## Si(100)-(2×1):H with one H per dimer atom, SiHCl3 adsorbed, lateral cell area: 1.18 nm²
r2SCAN+rVV10 results
remark: not checked against measurements
molecular adsorption energy (negative if bound): -0.30 eV

## non-crystalline InGaZnO4 formed by cooling at 3 kelvin per picosecond, O atom (bonded to 3 Ga; 2.69 Å from the defect) at an O vacancy holding one H (charge -1; as H on metal; the missing O was bonded to 2 Ga and 2 Zn; nearest metals Zn at 1.3 Å, Zn at 1.6 Å, Ga at 2.3 Å, In at 2.8 Å and Ga at 3.2 Å)
HSE06 on r2SCAN geometries results
remark: such values missed their lab check; a learned potential made the glass; it may ionize in a larger cell; metals trap two of the electrons, and in HSE06 such forms are almost never as stable as charge +1
quadrupole coupling C_Q of ¹⁷O: 6.11 MHz

## gas-phase dissociative electron attachment e⁻ + BCl(NEtMe) → B(NEtMe) + Cl⁻
r2SCAN-D4//ωB97X-D3(BJ) results
remark: not checked against measurements
thermochemical threshold energy at 0 K: 0.57 eV

## (31-44) twin in WC-type MoP
r2SCAN results
remark: not checked against measurements
work of separation: 2.64 J/m²

## t-HfO2 (110) slab in vacuum (P42/nmc, 6 cation layers), hkl for a 3.6 × 3.6 × 5.2 Å cell, ε_biax = +1.5%, bare, symmetry enforced
LDA on r2SCAN+rVV10 geometries results
remark: not checked against measurements
energy of the equally strained crystal that it was cut from relative to the bulk monoclinic (P21/c) phase without strain: 160.3 meV per cation

## zinc-blende ZnSe (F-43m), Ni on Zn's site
r2SCAN results
distance from the Ni atom to its nearest neighbour, Se (charge +1): 2.39 Å
displacement of the Ni atom from the lattice site (charge +1): 0.07 Å
distance from the Ni atom to its nearest neighbour, Se (charge 0): 2.40 Å
displacement of the Ni atom from the lattice site (charge 0): 0.11 Å
distance from the Ni atom to its nearest neighbour, Se (charge -1): 2.38 Å
displacement of the Ni atom from the lattice site (charge -1): 0.03 Å

## reaction MoH2Cp2* + O* → MoH2(cyclo[CCHCHCHCH])(Cp)* + OH* on Mo(321)
rev-vdW-DF2 results
remark: a much lower path may exist
C-H distance in the transition state (breaking bond): 1.52 Å
H-O distance in the transition state (forming bond): 1.20 Å
magnitude of the transition state's imaginary frequency (rigid slab): 1359 cm-1
net Bader charge on the adsorbate in the transition state: -1.74 e
zero-point correction to the forward barrier: -0.02 eV

## amorphous SiO2 surface bearing 4.1 OH groups per nm², methoxytrimethylsilane adsorbed, lateral cell area: 1.45 nm²
transition-state theory on rev-vdW-DF2//r2SCAN+rVV10 results
remark: not checked against measurements; one patch of a glass that a learned potential made; the slab has a lower form
Arrhenius activation energy of molecular desorption (250 °C): 0.87 eV
log10 of the rate constant of molecular desorption in s⁻¹ (150 °C): 7.8
log10 of the rate constant of molecular desorption in s⁻¹ (250 °C): 9.8
log10 of the rate constant of molecular desorption in s⁻¹ (350 °C): 11.1
log10 of the rate constant of molecular desorption in s⁻¹ (450 °C): 12.1

## hydroxylated m-ZrO2(-111) surface (4.5 bridging OH/nm²), bis(ethylcyclopentadienyl)ruthenium adsorbed on a full inhibitor layer of bis(dimethylamino)dimethylsilane (bound by SiMe2(NMe2)2 + H* → SiC4H12N* + C2H7N; 2.3 per nm²), 10 Pa gas pressure, 1.33 nm² cell
transition-state theory on HSE06-D3(BJ)//r2SCAN+rVV10 results
remark: not checked against measurements; the reference layer relaxed to a lower form; with estimated vibrations
log10 of the equilibrium fractional coverage by the intact molecule, ignoring reactions (250 °C): -8.9

## hydroxylated α-Al2O3(1-102), with 4.1 terminal OH and 4.1 bridging OH per nm², Hf atom (in Cl3Hf; bonded to 3 Cl, and to 3 O of the surface) of the adsorbed product of the step O-H* + HfCl4 → O-HfCl3* + HCl, coverage 0.82 per nm²
r2SCAN ΔSCF on r2SCAN+rVV10 geometries results
remark: not checked against measurements; the product may have lower forms; less sure for a transition metal in a compound
core-level Hf 4f7/2 binding-energy shift (relative to Hf bonded to 4 Cl in gaseous HfCl4): -1.72 eV
initial-state part of the Hf 4f7/2 shift (relative to Hf bonded to 4 Cl in gaseous HfCl4): -0.77 eV
final-state (screening) part of the Hf 4f7/2 shift (relative to Hf bonded to 4 Cl in gaseous HfCl4): -0.95 eV

## t-Hf0.5Zr0.5O2 (001) slab in vacuum (P42/nmc, 6 cation layers), alternating Hf/Zr planes, NH replacing O at a coverage of 1 per 26 Å² per side, indexed to a 3.6 × 3.6 × 5.2 Å cell
r2SCAN on r2SCAN+rVV10 geometries results
remark: not checked against measurements; sensitive to the arrangement of H
magnitude of the difference between its faces' vacuum levels: 0.00 eV

## the aqueous cleavage of the Si-N bond of Si(NHSiH3)(OSiH3)(OH)-NHSiH3 (a cluster model of silicon oxynitride) by HF with H3O⁺, 3 further explicit waters, etchant at 1 mol/L, its parts already together, an alternative to the lowest path found, associative path
ωB97M-V/C-PCM//B3LYP-D4 results
remark: this method missed its lab check; rough, as a constrained structure stands in for a saddle; ωB97M-V's Si-N barriers are far below those from measured etch rates
Gibbs energy barrier at 25 °C (largest rise from the reactants or any minimum reached first): 24.3 kJ/mol

## clean (10-10) surface of AlN, O atom (in C2H5O; bonded to C, and to Al of the surface) of reacted EtOH (split into C2H5O (on Al) and H (on N)), adsorbed at an areal density of 1.08/nm²
PBEsol ΔSCF on r2SCAN+rVV10 geometries results
remark: its lab check passed, but had no case like this; other products may be lower
core-level O 1s binding energy (from the vacuum level of the adsorbate-free surface, calibrated to one measured line): 535.71 eV

## bare Ta(110) surface, ordered monolayer of the thiol C6H6S (R-SH → RS* + ½ H2, R = phenyl), 4.35 molecules/nm², 2 per cell
BEEF-vdW on rev-vdW-DF2 geometries results
remark: this kind of calculation missed its lab check; such changes were mostly too negative
change in work function on coating: -2.01 eV

## interstitial C at the asymmetric 53° grain boundary (12 -10 -2 3)/(-4 -6 10 13) in hcp Ru, site ranked 117 of 123 from the most stable by a learned potential, 0.77 solute atoms per nm²
r2SCAN results
remark: not checked against measurements
segregation energy from its most stable site in bulk Ru (negative if bound): 0.61 eV

## single gas-phase pair of neutral Li and Pb atoms, zero of energy at infinitely separated atoms, lowest electronic state obtained
scalar-relativistic PBE0 results
remark: not checked against measurements
interaction energy (0.4 Å apart): 796.8 eV
interaction energy (0.45 Å apart): 577.8 eV
interaction energy (0.5 Å apart): 429.6 eV
interaction energy (0.6 Å apart): 253.1 eV